Formula; Symmetry; Case; Method; Remark; Result
fcc Cu(111) / δ-Ni2Si(010) junction; -; bottom-up sequence, lattice matching 20:3 (surface cells), largest strain 2.3%, in-plane rotation of close-packed rows 1° per successive crystal; PBEsol + Landauer transport; "the same calculation in r2SCAN missed its lab check on sharp joins of pure metals; an idealized interface; may not be converged"; "RA product 0.930 fΩ m²; R̄ (incident from bottom Cu) 59.6 %; mean backscattering probability for electrons from the upper Ni2Si 24.4 %; Landauer conductance per unit area 0.4519 ×10¹⁵ S/m²"
the reaction Mo(OH)* + H* → Mo* + H2O* on Mo/Si-terminated tetragonal MoSi2(110); -; -; harmonic transition-state theory on RPBE//rev-vdW-DF2; "the saddle is only one stage's, and another may be higher; DFT didn't follow the whole path"; "log10 of the forward rate constant in s⁻¹ at 200 °C, per site at unit coverages -4.1; log10 of the forward rate constant in s⁻¹ at 300 °C, per site at unit coverages -1.2; log10 of the forward rate constant in s⁻¹ at 400 °C, per site at unit coverages 0.8; base-10 logarithm of the per-site reverse rate constant in s⁻¹ at 300 °C and unit coverages 9.7"
amorphous InGaZnO4 of low density (5.53 g/cm³); -; "O atom (bonded to 3 Ga; 2.94 Å from the defect) at an O vacancy (charge 0; the missing O was bonded to 3 In and 1 Ga; nearest metals In at 1.5 Å, Ga at 1.8 Å, In at 2.6 Å, In at 2.7 Å and Ga at 3.2 Å)"; r2SCAN; "such values missed their lab check; a learned potential made the glass; includes a lasting rearrangement of the glass"; "¹⁷O quadrupole coupling C_Q (eQV_zz/h) 6.07 MHz; η_Q 0.46"
rutile TiO2; P42/mnm; interstitial Zn, with the pure elements as reservoirs; rev-vdW-DF2 with HSE06 band edges; "a lower state may be missing; not checked against measurements"; "defect formation energy with E_F halfway between the VBM and CBM -0.51 eV; lowest-formation-energy charge state at midgap 2 e"
methyl-functionalized amorphous SiO2 (model of SiOCH) with 2.8 Si-CH3/nm² and 1.4 OH/nm²; -; "reaction O-H* + Ru(EtCp)2 → O-Ru(EtCp)* + EtCpH (Ru(EtCp)2 = bis(ethylcyclopentadienyl)ruthenium) at a full inhibitor layer of HCOOH (bound by HCOOH + OH* → CHO2* + H2O; 1.4 per nm²), less one molecule per cell,, in-plane cell area 1.45 nm²"; ωB97M-V//r²SCAN+rVV10; "not checked against measurements; one patch of a glass that a learned potential made; the slab may have a lower form"; "apparent barrier (transition state vs. separated reactants) 2.09 eV; barrier height measured from the adsorbed state 2.83 eV; inhibitor-induced shift in transition-state energy (inhibited minus uninhibited surface, each at its best site) 0.65 eV; reaction energy from the separated reactants to the adsorbed products 1.25 eV; reaction energy from the separated reactants to the separated products 2.53 eV"
otherwise clean GaN(10-10); -; "reaction Zn(C2H5)2(g) + NH2* → NH(ZnC2H5)* + C2H6(g) (exchange with a surface group; the two bonds swap partners) at a surface Ga atom, a neighbouring N bears H, 1.32 nm² cell"; r²SCAN+rVV10; "not checked against measurements; a barrierless path may exist; a higher saddle may lie on the way; the saddle covers only a later part of the step"; "forward barrier from the beginning of the reaction path 1.42 eV; apparent activation energy (TS relative to the separated reactants) -1.67 eV; reverse activation barrier measured from the adsorbed final state 0.43 eV"
the gas-phase oxidative addition Ru(dmbd)(CO)2 + CH4 → RuH(dmbd)(CH3)(CO)2; -; dmbd: 2,3-dimethylbutadiene; PBE0-D3(BJ)//ωB97X-D3(BJ); "the same calculation in ωB97M-V missed its lab check on transition metals' reaction enthalpies; a species has a lower, rearranged form; the path may end in a higher isomer of the product"; enthalpy of reaction at 298 K 35.1 kJ/mol
bare Mo(110); -; C atom (bonded to 2 H and 2 C) of intact adsorbed EtCOOH, coverage 0.89 per nm²; RPBE ΔSCF on r²SCAN+rVV10 geometries; not checked against measurements; core-level C 1s binding-energy shift (relative to C bonded to 2 H and 2 C in gaseous EtCOOH, after adding the adsorbate-free surface's work function) -1.63 eV